Simulation summary

Crystal, Symmetry, Theory, Result
lithium hexafluorotitanate, "P-31m, no. 162", GGA-PBEsol, "relative permittivity εr (electronic contribution, averaged over directions) 2.580; long-wavelength index of refraction (isotropic average) 1.606; extraordinary minus ordinary refractive index 0.019"
O2ScSn, "C2/m, no. 12", GGA-PBEsol, calculated band gap 0.00 eV
AlCuTi, "P4/nmm, no. 129", r2SCAN meta-GGA, volume per atom 14.4 Å3/atom
Al5IrRh4, "P4/mmm, no. 123", r2SCAN meta-GGA, volume per atom 13.2 Å3/atom